First-principles data

At the HSE06 hybrid DFT level, In substituting for Sn (6-fold site) in LaRh6Sn4 [P-6m2] (25% In) shows an electronic density of states near the Fermi level (within about 0.4 eV) of 0.372 states/eV per atom. At the r²SCAN+SOC level, neutral Ti on the Ru site (TiRu) (next to 1 Ga, 6 Ru and 7 Ti) in GaRu3Ti2 [P-3m1] (36-atom simulation cell) shows an electronic density of states near the Fermi level (within about 0.4 eV) of 0.492 states/eV per atom. At the DFT (PBEsol) level, Mn substituting for Ti (3-fold site) in Hf2Ti3N4 [P-3m1] (1 in 12) shows an electronic density of states near the Fermi level (within about 0.4 eV) of 0.448 states/eV per atom, a spin polarization around the Fermi energy of -2.75 % and a highest spin moment of any atom of 2.314 μB. At the r2SCAN meta-GGA level, Ru substituting for Ti (7-fold site) in Ti5Se4 [I4/m] (1 in 15) shows an electronic density of states near the Fermi level (within about 0.4 eV) of 0.672 states/eV per atom. According to r²SCAN+D3(BJ)-ATM, Si replacing Ga (SiGa) in Au9BiGa2 [P6/mmm] (1/6 substitution) has an electronic density of states near the Fermi level (within about 0.4 eV) of 0.289 states/eV per atom. At the HSEsol level, Mg replacing Si (MgSi) in epsilon-FeSi-type NiSi (1/16 substitution) shows an electronic density of states near the Fermi level (within about 0.4 eV) of 0.208 states/eV per atom. At the OFR2 level, a neutral vanadium monovacancy (v(V)) (next to 8 Ru) in Ru6SiV5 [Cmmm] (36-atom simulation cell) shows an electronic density of states near the Fermi level (within about 0.4 eV) of 0.961 states/eV per atom. At the DFT-LDA level, Nb3Ta2Te4 [Cm] shows an electronic density of states near the Fermi level (within about 0.4 eV) of 0.615 states/eV per atom. At the r²SCAN+SOC level, Ba2CaPt7B2 [C2/m] shows an electronic density of states near the Fermi level (within about 0.4 eV) of 0.236 states/eV per atom. According to HISS, Ge2LaPd4 [P4_2/mnm] has an electronic density of states near the Fermi level (within about 0.4 eV) of 0.401 states/eV per atom. According to rMS-RPBEl, neutral Al on the Ni site (AlNi) in Heusler AlHfNi2 [Fm-3m] (32-atom simulation cell) has an electronic density of states near the Fermi level (within about 0.4 eV) of 0.621 states/eV per atom. According to r2SCAN meta-GGA, a neutral Nb monovacancy (VNb) (site 4 of 5) in C2N4Nb5W [P3m1] (48-atom simulation cell) has an electronic density of states near the Fermi level (within about 0.4 eV) of 0.262 states/eV per atom. According to r²SCAN+SOC, a neutral C interstitial in La2IrPt3Si4 [P-4m2] (40-atom cell) has an electronic density of states near the Fermi level (within about 0.4 eV) of 0.416 states/eV per atom. At the r2SCAN meta-GGA level, a neutral Ga-on-La antisite in La2Au4Ga3Sb [P-4m2] (30-atom cell) shows an electronic density of states near the Fermi level (within about 0.4 eV) of 0.431 states/eV per atom. According to HISS, ScAgCuIn [F-43m] has an electronic density of states near the Fermi level (within about 0.4 eV) of 0.256 states/eV per atom. At the DFT (PBEsol) level, Hf replacing vanadium (Hf(V)) in A15 PdV3 [Pm-3n] (1/24 substitution) shows an electronic density of states near the Fermi level (within about 0.4 eV) of 1.290 states/eV per atom. At the r2SCAN meta-GGA level, Cu2Rh3Y [P6/mmm] shows an electronic density of states near the Fermi level (within about 0.4 eV) of 0.886 states/eV per atom. At the HISS level, Ru substituting for Al in Ti5Al2C3 [R-3m] (1 in 8) shows an electronic density of states near the Fermi level (within about 0.4 eV) of 0.317 states/eV per atom. At the mBEEF level, Y replacing Sn (YSn) in delta-AuSn [P6_3/mmc] (25% Y-doped) shows an electronic density of states near the Fermi level (within about 0.4 eV) of 0.414 states/eV per atom. According to AM05, a neutral Cr-on-Ni antisite in Cr2NiB2 [P4/mbm] (40-atom cell) has an electronic density of states near the Fermi level (within about 0.4 eV) of 0.737 states/eV per atom. At the HSE06 hybrid DFT level, neutral Mg on the Y site (MgY) in Mg5Y [R32] (24-atom simulation cell) shows an electronic density of states near the Fermi level (within about 0.4 eV) of 0.483 states/eV per atom. At the vdW-DF3-opt2 level, Au3BiIn [P3m1] shows an electronic density of states near the Fermi level (within about 0.4 eV) of 0.363 states/eV per atom. According to HSE06 hybrid DFT, As2HfTi2Zr [I4mm] has an electronic density of states near the Fermi level (within about 0.4 eV) of 0.412 states/eV per atom. According to r²SCAN+SOC, Hf3Zr2Se7Te3 [P3m1] has an electronic density of states near the Fermi level (within about 0.4 eV) of 0.206 states/eV per atom. According to r²SCAN+D3(BJ)-ATM, a neutral Se self-interstitial (Se(i)) in Hf4Se6Te4Zr [P3m1] (45-atom simulation cell) has an electronic density of states near the Fermi level (within about 0.4 eV) of 0.174 states/eV per atom. According to DFT (PBEsol), neutral W on the In site (WIn) (13-fold site) in In3Ti4W [P4/mmm] (32-atom simulation cell) has an electronic density of states near the Fermi level (within about 0.4 eV) of 0.771 states/eV per atom. At the OFR2 level, FeNbP [Pnma] shows an electronic density of states near the Fermi level (within about 0.4 eV) of 0.478 states/eV per atom. At the HSE06 hybrid DFT level, Li replacing Ag (LiAg) (next to 8 Ag and 4 Ga) in Ag6AlGa [P4/mmm] (1/24 substitution) shows an electronic density of states near the Fermi level (within about 0.4 eV) of 0.257 states/eV per atom. At the DFT (PBEsol) level, a neutral Ga-on-Au antisite in SrAu2ZnGa [I-4m2] (25-atom cell) shows an electronic density of states near the Fermi level (within about 0.4 eV) of 0.453 states/eV per atom. At the TM level, Cl substituting for Te in Y6RhTe2 [P31m] (1 in 6) (remark: doubtful: the cells may differ in a second way, such as a distortion that only some of them made, so their differences needn't come from the stated change) shows an electronic density of states near the Fermi level (within about 0.4 eV) of 0.976 states/eV per atom. At the DFT (PBEsol) level, Au substituting for Pd (next to 4 Ag, 2 La and 6 Pd) in LaPd5Ag2 [C2/m] (1 in 20) shows an electronic density of states near the Fermi level (within about 0.4 eV) of 0.313 states/eV per atom. At the DFT (PBEsol) level, a neutral Zn monovacancy (VZn) in Au3Y4Zn [Pmm2] (32-atom simulation cell) shows an electronic density of states near the Fermi level (within about 0.4 eV) of 0.831 states/eV per atom.